crystal & symmetry & theory & calculated band-gap energy [eV] \\
\hline
TiCoSi & P-62m & r2SCAN & 0.0 \\